crystal  space group  case  functional  remark  result
YZnIn  P-6m2, No. 187  -  AM05  -  density of electronic states g(E) within roughly 0.2 eV on either side of the Fermi level 0.612 states/eV per atom; average electron speed at the Fermi level 5.241 10⁵ m/s
Nd₂MnReSi₂  P-4m2, No. 115  constrained to the Nd₂MnReGe₂ lattice  PBEsol  -  density of electronic states g(E) within roughly 0.2 eV on either side of the Fermi level 2.696 states/eV per atom; spin polarisation of the electronic states near the Fermi level 67.21 %; largest atomic spin magnetic moment 3.080 Bohr magnetons
Ti₄CoAl₃  Cm, No. 8  ε_biax = +0.5% in the (001) plane  PBEsol  -  density of electronic states g(E) within roughly 0.2 eV on either side of the Fermi level 0.944 states/eV per atom; strain energy per atom 0.379 meV atom⁻¹; mean in-plane stress σ∥ (positive = tensile) 0.885 GPa
NiRu₇  Fm-3m, No. 225  -  PBEsol  -  density of electronic states g(E) within roughly 0.2 eV on either side of the Fermi level 0.894 states/eV per atom
IrCo₂Cu₂Al  Imm2, No. 44  -  r2SCAN  -  density of electronic states g(E) within roughly 0.2 eV on either side of the Fermi level 0.733 states/eV per atom; spin polarisation of the electronic states near the Fermi level -50.23 %; largest atomic spin magnetic moment 1.820 Bohr magnetons
ScRh4In3  Pmmm  -3% uniaxial strain along [010]  PBEsol  -  density of electronic states g(E) within roughly 0.2 eV on either side of the Fermi level 0.271 states/eV per atom; strain energy per atom 6.793 meV atom⁻¹; uniaxial tensile stress (negative in compression) -4.354 GPa
PdRu₅Ge₃  Amm2, No. 38  -  HSE06  -  density of electronic states g(E) within roughly 0.2 eV on either side of the Fermi level 0.521 states/eV per atom
LuZnGe  P6₃/mmc, No. 194  constrained to the LaZnGe lattice  PBEsol  -  density of electronic states g(E) within roughly 0.2 eV on either side of the Fermi level 0.434 states/eV per atom; Hill shear modulus 30.67 GPa; VRH Young's modulus 72.75 GPa; elastic modulus C11 110.6 GPa; elastic modulus C12 42.59 GPa; elastic modulus C13 -0.25 GPa
ordered Sn₀.₅Si₂.₅C  Pmm2, No. 25  [010], [100] shear strain component = +3.6%  GFN1-xTB (tight binding)  doubtful: it relaxed to a cell whose proportions differ from the given one's by over 8%  density of electronic states g(E) within roughly 0.2 eV on either side of the Fermi level 0.402 states/eV per atom; strain energy per atom 6.477 meV atom⁻¹; σ_shear 3.877 GPa
ZrTaPt₈  Cmmm, No. 65  -  r2SCAN  doubtful: the k-mesh, or the interpolation on it, may be too coarse  density of electronic states g(E) within roughly 0.2 eV on either side of the Fermi level 1.132 states/eV per atom
1T-platinum(IV) selenide  -  [1-100], [11-20] shear strain component = +1.8%  r2SCAN+rVV10  -  density of electronic states g(E) within roughly 0.2 eV on either side of the Fermi level 0.131 states/eV per atom; strain energy per atom 1.309 meV atom⁻¹; σ_shear 1.089 GPa
PdAu₂F₅  C2/m, No. 12  under uniaxial strain of -1% in the [100] direction  rev-vdW-DF2  doubtful  density of electronic states g(E) within roughly 0.2 eV on either side of the Fermi level 0.375 states/eV per atom
ScYAsSb  R3m  -  PBEsol  -  density of electronic states g(E) within roughly 0.2 eV on either side of the Fermi level 0.175 states/eV per atom; average electron speed at the Fermi level 7.002 10⁵ m/s; Hill shear modulus 43.79 GPa; VRH Young's modulus 110.5 GPa; elastic modulus C11 129.7 GPa; elastic modulus C12 41.66 GPa
NiAgCuAl  Pmmm  +3% biaxial strain in the (001) plane, other dimensions held  r2SCAN  -  density of electronic states g(E) within roughly 0.2 eV on either side of the Fermi level 0.431 states/eV per atom; average electron speed at the Fermi level 5.951 10⁵ m/s; strain energy per atom 23.01 meV atom⁻¹; mean in-plane stress σ∥ (positive = tensile) 8.736 GPa
SnPbAs₂  R3m, No. 160  -  HSE06  -  density of electronic states g(E) within roughly 0.2 eV on either side of the Fermi level 0.437 states/eV per atom; average electron speed at the Fermi level 7.498 10⁵ m/s
Y₃PdIn₅  P-62m, No. 189  under uniaxial strain of -0.75% in the [1-100] direction  r2SCAN  -  density of electronic states g(E) within roughly 0.2 eV on either side of the Fermi level 0.286 states/eV per atom; strain energy per atom 0.408 meV atom⁻¹; uniaxial tensile stress (negative in compression) -0.777 GPa
Ta₂NbSiC₄  P3m1, No. 156  -  HSE06  -  density of electronic states g(E) within roughly 0.2 eV on either side of the Fermi level 0.189 states/eV per atom
Ca3YTe4  Cmmm  -  HSEsol  -  density of electronic states g(E) within roughly 0.2 eV on either side of the Fermi level 0.239 states/eV per atom
Pd₃In₂Sn₃  R-3m, No. 166  -  MS-PBEl  -  density of electronic states g(E) within roughly 0.2 eV on either side of the Fermi level 0.353 states/eV per atom
CsTaBr₃  P6₃/mmc, No. 194  -  AM05  doubtful: the k-mesh, or the interpolation on it, may be too coarse  density of electronic states g(E) within roughly 0.2 eV on either side of the Fermi level 0.340 states/eV per atom
Hf₅Ir  C2/m, No. 12  constrained to the Ta₅Ir lattice  HSE06  -  density of electronic states g(E) within roughly 0.2 eV on either side of the Fermi level 0.910 states/eV per atom
Y₂Sb₂Te₃  R-3m, No. 166  -  HSE06  -  density of electronic states g(E) within roughly 0.2 eV on either side of the Fermi level 0.821 states/eV per atom
Cr₂HgN  Pmmn, No. 59  -  PBEsol  -  density of electronic states g(E) within roughly 0.2 eV on either side of the Fermi level 0.732 states/eV per atom; spin polarisation of the electronic states near the Fermi level -13.82 %
SrC₆  Pm-3m, No. 221  -  WC  doubtful  density of electronic states g(E) within roughly 0.2 eV on either side of the Fermi level 0.487 states/eV per atom